Calculated properties

Crystal & Space group & System & Theory & Remark & Electron effective mass [electron masses] & measured \\
\hline
KNa3I4 & Pm-3m & - & DFT (PBEsol) & - & 0.28 & - \\
orthorhombic Al3PAsSb & Imm2, orthorhombic & - & TPSS & doubtful & 0.33 & - \\
antifluorite Li2Se & Fm-3m & +1% biaxial strain in the (001) plane & GLLB-SC & doubtful & 0.40 & - \\
3C-SiC & F-43m, cubic & external pressure of 9 GPa & DFT-LDA & - & 0.29 & SiC (3C, F-43m) at ambient pressure: electron mass 0.32 m_e (conductivity) \\
cubic BaSnO3 & - & external pressure of 20 GPa & PBE+D3(BJ)+SOC & - & 0.20 & BaSnO3 (cubic perovskite, Pm-3m): electron mass 0.19 m_e (film, 1.6e+19 carriers per cm³, at or below this carrier density) \\
wurtzite ZnTe & P63mc & at 1.5 GPa & GLLB-SC & - & 0.11 & ZnTe (cubic, F-43m) at ambient pressure: electron mass 0.122 m_e \\
zinc-blende ZnSe & F-43m & - & DFT-LDA & - & 0.08 & electron mass 0.16 m_e (zone-centre band edge, estimated for 0 K) \\
zincblende BeSe & F-43m, cubic & (001)-plane biaxial strain: -2.25%, cell clamped out of plane & rSCAN & - & 0.34 & - \\
Si2N2O & Cmc21 & at 12 GPa & DFT-LDA & - & 0.48 & - \\
AlN & - & biaxially strained by +1% in the (10-10) plane & DFT (PBEsol) & - & 0.29 & - \\
tetragonal Al3P2Sb & I-4m2, tetragonal & at the lattice parameters of Ga3P2Sb & TASK & doubtful & 0.35 & - \\
cubic TiSiO4 & F-43m, cubic & - & DFT (PBE) & - & 3.70 & - \\
tetragonal Pb2MoWO8 & I-4, tetragonal & - & DFT (PBEsol) & - & 1.08 & - \\
cubic BAs & - & external pressure of 10 GPa & GLLB-SC & - & 0.29 & - \\
half-Heusler TaFeSb & F-43m & - & DFT-LDA & - & 0.33 & - \\
B1 PbSe & - & +3.6% strain along the [001] axis, no transverse cell relaxation & DFT (PBE) & - & 0.14 & unstrained PbSe (Fm-3m): electron mass 0.3 m_e (average weighted mass) \\
fluorite-type SrCl2 & Fm-3m, cubic & - & DFT (PBEsol) & - & 0.38 & - \\
tetragonal RbN3 & P4/mmm, tetragonal & external pressure of 4 GPa & DFT-LDA & - & 0.57 & - \\
tetragonal AlBN2 & P-4m2, tetragonal & +4.5% shear, axes [001] and [100] & DFT-LDA & - & 0.42 & - \\
rocksalt SrS & Fm-3m, cubic & -0.5% strain applied along the [001] axis & LAK & doubtful & 0.44 & - \\
tetragonal BaCdF4 & P4/mmm, tetragonal & - & DFT-LDA & - & 0.47 & - \\
Na4H3Cl & Pm-3m & - & DFT-LDA & - & 0.44 & - \\
tetragonal KMgAs & P4/nmm, tetragonal & - & DFT (PBEsol) & - & 0.14 & - \\
hexagonal Cs3Sb & P6_3/mmc, hexagonal & - & TASK & - & 0.37 & - \\
AlGa3N4 & P-43m & - & DFT (PBEsol) & - & 0.21 & - \\
cubic ZnS & - & - & PW91 & - & 0.18 & electron mass 0.34 m_e (cubic) \\
Li3Sb & Fm-3m & +1.6% biaxial strain in the (001) plane & PBEsol+D3(BJ) & - & 0.36 & - \\
cubic SrF2 & Fm-3m & - & DFT (PBEsol) & - & 0.51 & - \\
cubic ordered Cs0.75K0.25F & Pm-3m, cubic & - & DFT (PBEsol) & - & 0.44 & - \\
cubic Cd3PbF8 & Pm-3m, cubic & - & DFT (PBE) & - & 1.80 & - \\
wurtzite GeC & P63mc & at 4.5 GPa & WC & - & 0.33 & - \\
trigonal BeZn2S3 & P3m1, trigonal & biaxially strained by +1% in the (10-10) plane & GLLB-SC & - & 0.24 & - \\